formula & case & method & remark & E_vac − E_VBM [eV] \\
\hline
thallium(I) oxide & two-dimensional (2D) nanosheet & DFT (r2SCAN) & - & 5.01 \\
Sb2Te3 & sheet & DFT (r2SCAN) & - & 5.12 \\
BiSb3S6 & sheet, +0.5% uniaxial strain in its plane, at right angles to a shortest lattice vector & DFT (LDA) & doubtful & 5.33 \\
CdBiS2Cl & sheet & WC & - & 5.83 \\
WSSe & sheet, +3% uniaxial strain in its plane, at right angles to a shortest lattice vector & PBE0@PBE & - & 5.96 \\
Sn3S2Se4 & two-dimensional (2D) nanosheet & hybrid DFT (HSE06) & doubtful & 6.75 \\
chromium(III) chloride & two-dimensional (2D) nanosheet, isotropic in-plane strain of +1% & DFT (LDA) & - & 6.48 \\
NbS2Cl2 & two-dimensional (2D) nanosheet, using the NbS2Br2 cell parameters & HSE06@PBE & - & 6.04 \\
W2Se3Te & two-dimensional (2D) nanosheet & DFT-PBEsol & doubtful & 5.23 \\
In3GaSe3S & two-dimensional (2D) nanosheet, isotropic in-plane strain of +1.2% & HSE06@PBE & - & 6.41 \\
WMoS4 & two-dimensional (2D) nanosheet, isotropic in-plane strain of -0.75% & DFT-PBE & - & 5.78 \\
Bi2Se2Te & sheet & DFT-PBEsol & - & 5.90 \\
In2SeS & sheet & HSE06@PBE & doubtful & 6.74 \\
SnTiO3 & sheet, on the lattice of SnHfO3 & SCAN & - & 5.51 \\
BiSbSe3 & sheet & hybrid DFT (HSE06) & doubtful & 6.06 \\
LuNbN2Br2 & two-dimensional (2D) nanosheet & DFT-PBE & doubtful & 6.72 \\
GeBi2Te4 & two-dimensional (2D) nanosheet & HSE06@PBE & - & 5.34 \\
tungsten disulfide & two-dimensional (2D) nanosheet & DFT-PBE & - & 5.73 \\
InGaS2 & sheet, +1.5% uniaxial strain in its plane, at right angles to a shortest lattice vector & DFT-PBE & doubtful & 6.06 \\
CaSn3O4 & two-dimensional (2D) nanosheet & PBEsol+D3(BJ) & doubtful & 4.99 \\
Al2TeSe & two-dimensional (2D) nanosheet & PBE0@PBE & doubtful & 6.34 \\
BiSbSeTe2 & two-dimensional (2D) nanosheet, uniaxially strained in-plane by +4.5%, normal to a shortest lattice vector, remaining dimensions unchanged & PW91 & - & 5.12 \\
Sc2Se2Te & two-dimensional (2D) nanosheet & DFT (r2SCAN) & - & 6.02 \\
Zr2S3Se & two-dimensional (2D) nanosheet & DFT-PBEsol & - & 6.02 \\